Simulation summary

Within r2SCAN on r2SCAN+rVV10 geometries, a free-standing (101) film of 6 cation layers cut from tetragonal (P42/nmc) HfO2 (indexed on a 3.6 × 3.6 × 5.2 Å cell, bare, doped with 2 Al for Hf and 1 O vacancy per 45 Å² cell, dopants in the middle layers) (remark: not checked against measurements; the doped film is only metastable) is found to have an Al incorporation energy with corundum as the source and monoclinic HfO<sub>2</sub> as the sink of 1.099 eV per Al and a magnitude of the doping-induced change in the vacuum-level step of 0.10 eV.
Within r2SCAN on r2SCAN+rVV10 geometries, a substrate-free ZrO<sub>2</sub> film with a thickness of 6 cation layers, cut parallel to the (100) plane of the polar Pca21 crystal (aluminum substituted for zirconium in the second cation layer, 2 Al and 1 oxygen vacancy per 51 Å² (1×2) cell, bare surfaces, polar axis along c) (remark: not checked against measurements; the doped film is only metastable) is found to have an Al incorporation energy with corundum as the source and monoclinic ZrO<sub>2</sub> as the sink of 0.762 eV per Al and a doping-induced change in the vacuum level difference (dopant-side surface minus opposite surface) of -0.12 eV.